First-principles data

AlCl3 adsorbed on bare amorphous InGaZnO4, coverage 0.86 per nm², intact
functional: rev-vdW-DF2//r2SCAN+rVV10
remark: not checked against measurements; one small patch, and a learned potential made the glass; counts from the monomer, though the vapour can be largely dimers
adsorption energy (negative if bound): -3.36 eV

monoclinic hafnium dioxide, F-Sn pair (F_O–Sn_Hf), lowest formation energy configuration for each q
functional: HSE
remark: not checked against measurements
lowest principal value of the elastic dipole (positive if it expands the crystal) (charge +1, Fermi level at the valence band top): -4.6 eV
middle principal value of the elastic dipole (positive if it expands the crystal) (charge +1, Fermi level at the valence band top): 1.8 eV
highest principal value of the elastic dipole (positive if it expands the crystal) (charge +1, Fermi level at the valence band top): 3.3 eV